| compound | space group | system | theory | result |
|---|---|---|---|---|
| TaMg | Pm-3m | - | PBEsol | mass density 9.424 g/cc; mean nearest-neighbour (NN) spacing 2.864 Å; a 3.307 Å; ⟨dNN⟩ (Ta site, 8-fold coordination) 2.864 Å |
| MgZnO2 | #166 | -1.5% [0001] uniaxial strain | PBE+U+D3(BJ)-ATM | static dielectric constant 15.9 |